First-principles data

| crystal | case | functional | remark | result |
|---|---|---|---|---|
| *MoO(OH)Br₂ → *MoO₂Br₂ + *H over Mo(110) | - | harmonic transition-state theory on rev-vdW-DF2 | this method missed its lab check on barriers | log10 of the forward rate constant in s⁻¹ at 200 °C 9.5; log10 of the forward rate constant in s⁻¹ at 300 °C 10.2; log10 of the forward rate constant in s⁻¹ at 400 °C 10.6; log10 of the reverse rate coefficient in s⁻¹ per surface site at 300 °C, for unit coverages of the reacting species 0.1 |
| step in which adsorbed Ru(C₂H₅) and adsorbed O react to give adsorbed Ru(C₂H₄) and adsorbed OH on Ru(0001) | - | harmonic transition-state theory on rev-vdW-DF2 | this method missed its lab check on barriers | log10(k_f/s⁻¹) at 200 °C, per site at unit coverages 2.7; log10(k_f/s⁻¹) at 300 °C, per site at unit coverages 4.4; log10(k_f/s⁻¹) at 400 °C, per site at unit coverages 5.7; log10 of the reverse rate coefficient in s⁻¹ per surface site at 300 °C, for unit coverages of the reacting species 8.0 |
| *CH₃CH₂OH → *CH₃CH₂O + *H on Rh(111) predosed with chlorine to 6.0 atoms nm⁻² | periodic surface cell of 1.01 square nanometres | harmonic transition-state theory on r2SCAN+rVV10//rev-vdW-DF2 | the same calculation in rev-vdW-DF2 missed its lab check on clean surfaces' barriers; the slab's lower magnetic state isn't used | log10 of the forward rate constant in s⁻¹ at 200 °C 2.5; log10 of the forward rate constant in s⁻¹ at 300 °C 4.3; log10 of the forward rate constant in s⁻¹ at 400 °C 5.6; log10 of the reverse rate coefficient in s⁻¹ per surface site at 300 °C, for unit coverages of the reacting species 7.2 |